| crystal | system | functional | remark | result |
|---|---|---|---|---|
| H_i in a-Ga-Zn-O (Ga:Zn = 2:1) | 168-atom sample no. 7 | r2SCAN + transition-state theory | a learned potential made the glass; the activation energy is too high, to judge by measurements | log10(D [cm²/s]) (q = +1, T = 100 °C) -15.2; log10(D [cm²/s]) (q = +1, T = 200 °C) -12.6; log10(D [cm²/s]) (q = +1, T = 300 °C) -10.9 |
| interstitial H in amorphous In-Hf-Zn oxide (In:Hf:Zn = 3:1:2) | 145-atom sample no. 5 | HSE06 (relaxed in HSE06) + transition-state theory with r2SCAN prefactors | a learned potential made the glass; the activation energy is too high, to judge by measurements on In-Ga-Zn oxides | log10 of the effective defect diffusivity in cm²/s at 100 °C, Fermi level at the conduction band minimum, including trapping at charge -1 -18.3; log10 of the effective defect diffusivity in cm²/s at 200 °C, Fermi level at the conduction band minimum, including trapping at charge -1 -14.8; log10 of the effective defect diffusivity in cm²/s at 300 °C, Fermi level at the conduction band minimum, including trapping at charge -1 -12.6; log10 of the effective defect diffusivity in cm²/s at 400 °C, Fermi level at the conduction band minimum, including trapping at charge -1 -11.0 |
| H interstitial in amorphous In-Ga-Zn-O (In:Ga:Zn = 10:1:1) | 177-atom sample no. 7 | r2SCAN + transition-state theory | a learned potential made the glass; the activation energy is too high, to judge by measurements | log10(D [cm²/s]) (q = +1, T = 100 °C) -16.7; log10(D [cm²/s]) (q = +1, T = 200 °C) -13.5 |
| oxygen vacancy in amorphous InGaZnO4 | 168-atom sample no. 8 | HSE06 + transition-state theory with r2SCAN prefactors | a learned potential made the glass; not checked against measurements; corrected for the glass's own relaxation; a lower path may be missing | log10 of the effective defect diffusivity in cm²/s at 200 °C, Fermi level at the conduction band minimum, including trapping at charge 0 -16.6; log10 of the effective defect diffusivity in cm²/s at 300 °C, Fermi level at the conduction band minimum, including trapping at charge 0 -14.0; log10 of the effective defect diffusivity in cm²/s at 400 °C, Fermi level at the conduction band minimum, including trapping at charge 0 -12.2 |
| H interstitial in amorphous SnO2 | mean over samples | r2SCAN + transition-state theory | a learned potential made the glass; the activation energy is too high, to judge by measurements on In-Ga-Zn oxides | log10 of the effective defect diffusivity in cm²/s at 100 °C, Fermi level at the conduction band minimum, including trapping at charge -1 -18.1; log10 of the effective defect diffusivity in cm²/s at 200 °C, Fermi level at the conduction band minimum, including trapping at charge -1 -14.6; log10 of the effective defect diffusivity in cm²/s at 300 °C, Fermi level at the conduction band minimum, including trapping at charge -1 -12.4; log10 of the effective defect diffusivity in cm²/s at 400 °C, Fermi level at the conduction band minimum, including trapping at charge -1 -10.8 |
| an O vacancy in amorphous In-Ga-Zn oxide (In:Ga:Zn = 2:1:1) | 171-atom sample no. 2 | HISS + transition-state theory with r2SCAN prefactors | a learned potential made the glass; not checked against measurements; corrected for the glass's own relaxation | log10(D [cm²/s]) (q = +2, T = 100 °C) -17.2; log10(D [cm²/s]) (q = +2, T = 200 °C) -13.6; log10(D [cm²/s]) (q = +2, T = 300 °C) -11.2; log10(D [cm²/s]) (q = +2, T = 400 °C) -9.6 |
| H interstitial in amorphous In-Ga-Zn-O (In:Ga:Zn = 2:2:1) | 168-atom sample no. 3 | HISS + transition-state theory with r2SCAN prefactors | a learned potential made the glass; the activation energy is too high, to judge by measurements | log10(D [cm²/s]) (q = +1, T = 100 °C) -18.8 |
| H interstitial in amorphous In-Al-Zn-O (In:Al:Zn = 3:1:2) | mean over samples | r2SCAN + transition-state theory | a learned potential made the glass; the activation energy is too high, to judge by measurements on In-Ga-Zn oxides | log10(D [cm²/s]) (q = +1, T = 100 °C) -18.5; log10(D [cm²/s]) (q = +1, T = 200 °C) -15.0; log10(D [cm²/s]) (q = +1, T = 300 °C) -12.6; log10(D [cm²/s]) (q = +1, T = 400 °C) -11.0 |
| H_i in a-Ga-Zn-O (Ga:Zn = 1:1) | mean over samples | DD-PBE0 + transition-state theory with r2SCAN prefactors | a learned potential made the glass; the activation energy is too high, to judge by measurements | log10(D [cm²/s]) (q = +1, T = 100 °C) -17.3; log10(D [cm²/s]) (q = +1, T = 200 °C) -14.0 |
| H_i in a-Sn-Zn-O (Sn:Zn = 1:2) | 154-atom sample no. 6 | HISS + transition-state theory with r2SCAN prefactors | a learned potential made the glass; the activation energy is too high, to judge by measurements on In-Ga-Zn oxides | log10(D [cm²/s]) (q = +1, T = 100 °C) -17.9; log10(D [cm²/s]) (q = +1, T = 200 °C) -14.3; log10(D [cm²/s]) (q = +1, T = 300 °C) -12.0; log10(D [cm²/s]) (q = +1, T = 400 °C) -10.3 |